DFT results

[a fit to the RPA's screening (on r2SCAN's bands)] Ag₂SiTe₂Se (Cmc2₁, #36): range-separation parameter = 1.19 Å⁻¹
[a fit to the RPA's screening (on r2SCAN's bands)] CuCdGaS₃ (Cm, #8): range-separation parameter = 1.27 Å⁻¹
[a fit to the RPA's screening (on r2SCAN's bands)] HfSnO₄ (P2/c, #13): range-separation parameter = 1.46 Å⁻¹
[a fit to the RPA's screening (on r2SCAN's bands)] PbC4O4 (I4/mcm): range-separation parameter = 1.29 Å⁻¹
[a fit to the RPA's screening (on r2SCAN's bands)] orthorhombic SrSnO3 (Pnma): range-separation parameter = 1.43 Å⁻¹
[a fit to the RPA's screening (on r2SCAN's bands)] wurtzite AlN (P63mc): range-separation parameter = 1.38 Å⁻¹
[a fit to the RPA's screening (on r2SCAN's bands)] MgGa₂SnN₄ (I-42m, #121): range-separation parameter = 1.37 Å⁻¹
[a fit to the RPA's screening (on r2SCAN's bands)] Rb₂InTe₂ (P2₁/c, #14): range-separation parameter = 1.06 Å⁻¹
[a fit to the RPA's screening (on r2SCAN's bands)] Ga₂Te₃ (Cc, #9): range-separation parameter = 1.14 Å⁻¹
[a fit to the RPA's screening (on r2SCAN's bands)] AgCuZnSiTe₄ (I-4, #82): range-separation parameter = 1.17 Å⁻¹
[a fit to the RPA's screening (on r2SCAN's bands)] Zn₂VIO₇ (Pc, #7): range-separation parameter = 1.36 Å⁻¹
[a fit to the RPA's screening (on r2SCAN's bands)] chalcopyrite MgSnAs₂: range-separation parameter = 1.13 Å⁻¹
[a fit to the RPA's screening (on r2SCAN's bands)] langasite-type Ba₃Ga₃NbSi₂O₁₄: range-separation parameter = 1.38 Å⁻¹
[a fit to the RPA's screening (on r2SCAN's bands)] MgCdTe2 (P-4m2): range-separation parameter = 1.11 Å⁻¹
[a fit to the RPA's screening (on r2SCAN's bands)] CaGe₂O₅ (P-1, #2): range-separation parameter = 1.44 Å⁻¹
[a fit to the RPA's screening (on r2SCAN's bands)] Mg3CdSe4 (P-43m): range-separation parameter = 1.15 Å⁻¹
[a fit to the RPA's screening (on r2SCAN's bands)] pyrophyllite dehydroxylate (Al₂Si₄O₁₁): range-separation parameter = 1.37 Å⁻¹
[a fit to the RPA's screening (on r2SCAN's bands)] HfZr₂N₄ (Cmcm, #63): range-separation parameter = 1.46 Å⁻¹
[a fit to the RPA's screening (on r2SCAN's bands)] Cs2Te3 (Cmc21): range-separation parameter = 1.07 Å⁻¹
[a fit to the RPA's screening (on r2SCAN's bands)] ordered MgSe₀.₇₅S₀.₂₅ (P-43m, #215): range-separation parameter = 1.16 Å⁻¹
[a fit to the RPA's screening (on r2SCAN's bands)] Sr₄SiP₄ (P-43n, #218): range-separation parameter = 1.20 Å⁻¹
[a fit to the RPA's screening (on r2SCAN's bands)] RbNaTa₂O₆ (P4/mmm, #123): range-separation parameter = 1.37 Å⁻¹
[a fit to the RPA's screening (on r2SCAN's bands)] MgInBr₃ (Pnma, #62): range-separation parameter = 1.17 Å⁻¹
[a fit to the RPA's screening (on r2SCAN's bands)] Sr₃Zr₂O₇ (I4/mmm, #139): range-separation parameter = 1.39 Å⁻¹
[a fit to the RPA's screening (on r2SCAN's bands)] Ra₂Sc₂O₅ (Pbam, #55): range-separation parameter = 1.39 Å⁻¹
[a fit to the RPA's screening (on r2SCAN's bands)] RbClO4 (Pnma): range-separation parameter = 1.42 Å⁻¹
[a fit to the RPA's screening (on r2SCAN's bands)] Ba₅Bi₂O₂ (P4/mmm, #123): range-separation parameter = 1.14 Å⁻¹
[a fit to the RPA's screening (on r2SCAN's bands)] wurtzite ZnO (P63mc): range-separation parameter = 1.39 Å⁻¹
[a fit to the RPA's screening (on r2SCAN's bands)] Ga₂GeSe (I-42d, #122): range-separation parameter = 1.17 Å⁻¹
[a fit to the RPA's screening (on r2SCAN's bands)] ordered Ge₀.₁₂₅Si₀.₈₇₅O₂ (P3₁21, #152): range-separation parameter = 1.37 Å⁻¹
[a fit to the RPA's screening (on r2SCAN's bands)] Ca₃VN₃ (Cmcm, #63): range-separation parameter = 1.32 Å⁻¹
[a fit to the RPA's screening (on r2SCAN's bands)] anticotunnite Li₂O: range-separation parameter = 1.38 Å⁻¹